Computed values

At the r2SCAN level, Cr1 W7 in R-3m, no. 166 shows an average atomic basin volume of tungsten from Bader analysis of 16.0 Å^3 and an average atomic basin volume of chromium from Bader analysis of 11.3 Å^3.
At the r2SCAN level, F4 H2 Sr1 in Fddd, no. 70 shows an average atomic basin volume of strontium from Bader analysis of 16.3 Å^3, an average atomic basin volume of hydrogen from Bader analysis of 0.9 Å^3 and an average atomic basin volume of fluorine from Bader analysis of 17.0 Å^3.
According to r2SCAN, Pd1 Pt1 Sr4 in P4/mmm, no. 123 has an average atomic basin volume of strontium from Bader analysis of 24.3 Å^3, an average atomic basin volume of palladium from Bader analysis of 52.1 Å^3 and an average atomic basin volume of platinum from Bader analysis of 53.4 Å^3.
According to r²SCAN+rVV10, Bi2 Ca1 Rh1 in P4/nmm, no. 129 has an average atomic basin volume of calcium from Bader analysis of 14.3 Å^3, an average atomic basin volume of rhodium from Bader analysis of 21.6 Å^3 and an average atomic basin volume of bismuth from Bader analysis of 32.7 Å^3.
According to r2SCAN, Bi2 Ni1 Pt1 Y2 in Pm, no. 6 has an average atomic basin volume of yttrium from Bader analysis of 16.1 Å^3, an average atomic basin volume of nickel from Bader analysis of 18.9 Å^3, an average atomic basin volume of platinum from Bader analysis of 27.5 Å^3 and an average atomic basin volume of bismuth from Bader analysis of 32.1 Å^3.
According to r2SCAN, Ca1 Pd3 Pt2 in P6/mmm, no. 191 has an average atomic basin volume of calcium from Bader analysis of 13.4 Å^3, an average atomic basin volume of palladium from Bader analysis of 18.1 Å^3 and an average atomic basin volume of platinum from Bader analysis of 20.1 Å^3.
According to r2SCAN, C2 Ga1 Ir1 V4 in P-6m2, no. 187 has an average atomic basin volume of vanadium from Bader analysis of 8.9 Å^3, an average atomic basin volume of iridium from Bader analysis of 19.2 Å^3, an average atomic basin volume of gallium from Bader analysis of 17.4 Å^3 and an average atomic basin volume of carbon from Bader analysis of 10.2 Å^3.
At the r²SCAN+U level, CuMoO4 in Cmcm shows an average atomic basin volume of copper from Bader analysis of 9.1 Å^3, an average atomic basin volume of molybdenum from Bader analysis of 10.9 Å^3 and an average atomic basin volume of oxygen from Bader analysis of 14.2 Å^3.
According to r2SCAN, Mg1 O6 Pd1 Rh2 in Cmmm, no. 65 has an average atomic basin volume of magnesium from Bader analysis of 5.3 Å^3, an average atomic basin volume of palladium from Bader analysis of 14.7 Å^3, an average atomic basin volume of rhodium from Bader analysis of 11.3 Å^3 and an average atomic basin volume of oxygen from Bader analysis of 11.2 Å^3.
At the r2SCAN level, Ge2 Pd1 Sr8 in C2/m, no. 12 shows an average atomic basin volume of strontium from Bader analysis of 28.4 Å^3, an average atomic basin volume of palladium from Bader analysis of 66.1 Å^3 and an average atomic basin volume of germanium from Bader analysis of 55.8 Å^3.
At the r2SCAN level, Co1 Ga1 Hf1 Ru1 in F-43m, no. 216 shows an average atomic basin volume of hafnium from Bader analysis of 12.2 Å^3, an average atomic basin volume of cobalt from Bader analysis of 13.7 Å^3, an average atomic basin volume of ruthenium from Bader analysis of 18.3 Å^3 and an average atomic basin volume of gallium from Bader analysis of 12.8 Å^3.
At the r2SCAN level, Ra4Au in Pm-3m shows an average atomic basin volume of radium from Bader analysis of 65.1 Å^3 and an average atomic basin volume of gold from Bader analysis of 49.2 Å^3.
According to r2SCAN, HfZrZn2 in P4/mmm has an average atomic basin volume of hafnium from Bader analysis of 16.7 Å^3, an average atomic basin volume of zirconium from Bader analysis of 16.9 Å^3 and an average atomic basin volume of zinc from Bader analysis of 19.2 Å^3.
At the r2SCAN level, Cu1 S3 Sr1 Y1 in Pnma, no. 62 shows an average atomic basin volume of strontium from Bader analysis of 18.7 Å^3, an average atomic basin volume of yttrium from Bader analysis of 14.1 Å^3, an average atomic basin volume of copper from Bader analysis of 13.3 Å^3 and an average atomic basin volume of sulfur from Bader analysis of 28.3 Å^3.
At the r2SCAN level, Ge3 Ir2 Ti3 in P-62m, no. 189 shows an average atomic basin volume of titanium from Bader analysis of 9.9 Å^3, an average atomic basin volume of iridium from Bader analysis of 20.4 Å^3 and an average atomic basin volume of germanium from Bader analysis of 18.8 Å^3.
At the r2SCAN level, Nb2RhGa in Pmmm shows an average atomic basin volume of niobium from Bader analysis of 14.6 Å^3, an average atomic basin volume of rhodium from Bader analysis of 18.5 Å^3 and an average atomic basin volume of gallium from Bader analysis of 15.6 Å^3.
At the r2SCAN level, Ge5 Si11 in Cm, no. 8 shows an average atomic basin volume of germanium from Bader analysis of 22.9 Å^3 and an average atomic basin volume of silicon from Bader analysis of 20.0 Å^3.
According to r2SCAN, CeN in Fm-3m has an average atomic basin volume of cerium from Bader analysis of 18.2 Å^3 and an average atomic basin volume of nitrogen from Bader analysis of 14.6 Å^3.
According to r2SCAN, TaRuRh2 in P4/mmm has an average atomic basin volume of tantalum from Bader analysis of 12.1 Å^3, an average atomic basin volume of ruthenium from Bader analysis of 15.1 Å^3 and an average atomic basin volume of rhodium from Bader analysis of 15.2 Å^3.
According to r²SCAN+rVV10, Cl2 Hg1 O2 Pb2 in C2/m, no. 12 has an average atomic basin volume of lead from Bader analysis of 23.1 Å^3, an average atomic basin volume of mercury from Bader analysis of 20.6 Å^3, an average atomic basin volume of oxygen from Bader analysis of 13.3 Å^3 and an average atomic basin volume of chlorine from Bader analysis of 28.6 Å^3.
At the r²SCAN+rVV10 level, C7H9N3O in P2_1/c, no. 14 shows an average atomic basin volume of carbon from Bader analysis of 10.7 Å^3, an average atomic basin volume of hydrogen from Bader analysis of 5.3 Å^3, an average atomic basin volume of oxygen from Bader analysis of 15.8 Å^3 and an average atomic basin volume of nitrogen from Bader analysis of 13.8 Å^3.
According to r²SCAN+rVV10, fibrous red elemental phosphorus in P-1, no. 2 has an average atomic basin volume of phosphorus from Bader analysis of 22.1 Å^3.
At the r2SCAN level, Hg2CuTi-type Fe2CrGa shows an average atomic basin volume of iron from Bader analysis of 12.6 Å^3, an average atomic basin volume of chromium from Bader analysis of 11.4 Å^3 and an average atomic basin volume of gallium from Bader analysis of 14.1 Å^3.
According to r²SCAN+rVV10, C34 Co1 O4 in R-3m, no. 166 has an average atomic basin volume of cobalt from Bader analysis of 10.8 Å^3, an average atomic basin volume of carbon from Bader analysis of 10.0 Å^3 and an average atomic basin volume of oxygen from Bader analysis of 19.7 Å^3.
According to r²SCAN+U, Cr1 O6 U1 Y1 in P-31c, no. 163 has an average atomic basin volume of yttrium from Bader analysis of 12.9 Å^3, an average atomic basin volume of chromium from Bader analysis of 7.7 Å^3, an average atomic basin volume of uranium from Bader analysis of 14.2 Å^3 and an average atomic basin volume of oxygen from Bader analysis of 14.0 Å^3.
According to r2SCAN, In1 Pt4 Zn3 in I4/mmm, no. 139 has an average atomic basin volume of platinum from Bader analysis of 18.8 Å^3, an average atomic basin volume of zinc from Bader analysis of 10.4 Å^3 and an average atomic basin volume of indium from Bader analysis of 13.6 Å^3.
According to r2SCAN, Au5 Mg4 Mn1 in P4/mmm, no. 123 has an average atomic basin volume of magnesium from Bader analysis of 5.7 Å^3, an average atomic basin volume of manganese from Bader analysis of 11.5 Å^3 and an average atomic basin volume of gold from Bader analysis of 27.8 Å^3.
According to r2SCAN, Co1 Mn1 Ti2 in Fm-3m, no. 225 has an average atomic basin volume of titanium from Bader analysis of 9.7 Å^3, an average atomic basin volume of manganese from Bader analysis of 15.7 Å^3 and an average atomic basin volume of cobalt from Bader analysis of 16.5 Å^3.
At the r2SCAN level, Ca1 F6 Zn2 in C2/m, no. 12 shows an average atomic basin volume of calcium from Bader analysis of 12.2 Å^3, an average atomic basin volume of zinc from Bader analysis of 8.8 Å^3 and an average atomic basin volume of fluorine from Bader analysis of 15.3 Å^3.
According to r²SCAN+rVV10, Ba1 O1 Te1 Zn1 in Cmcm, no. 63 has an average atomic basin volume of barium from Bader analysis of 25.5 Å^3, an average atomic basin volume of zinc from Bader analysis of 12.8 Å^3, an average atomic basin volume of oxygen from Bader analysis of 15.3 Å^3 and an average atomic basin volume of tellurium from Bader analysis of 38.9 Å^3.
At the r2SCAN level, F2 Mn2 O1 Ra2 Se2 in I4/mmm, no. 139 shows an average atomic basin volume of radium from Bader analysis of 27.7 Å^3, an average atomic basin volume of manganese from Bader analysis of 11.7 Å^3, an average atomic basin volume of oxygen from Bader analysis of 14.5 Å^3, an average atomic basin volume of selenium from Bader analysis of 32.5 Å^3 and an average atomic basin volume of fluorine from Bader analysis of 15.2 Å^3.
At the r2SCAN level, Ga1 Nb1 O6 Sr2 in C2/m, no. 12 shows an average atomic basin volume of strontium from Bader analysis of 15.6 Å^3, an average atomic basin volume of gallium from Bader analysis of 6.8 Å^3, an average atomic basin volume of niobium from Bader analysis of 8.6 Å^3 and an average atomic basin volume of oxygen from Bader analysis of 12.7 Å^3.